First-principles data

Calculations on the etch step (*O)2SiF2 + CHF3(g) → (*O)SiF3 + *OCHF2 (CHF3 breaking the Si-O back bond) on OH-terminated α-quartz SiO$_{2}$(0001) (geminal silanols, 9.7 OH/nm²) (cell area 1.44 nm²) with r2SCAN+rVV10 (remark: this method missed its lab check on barriers) yield an activation energy from the adsorbed state of 2.79 eV, a ΔE$_{TS}$ vs. isolated reactants of 2.43 eV and a back-reaction barrier of 1.13 eV.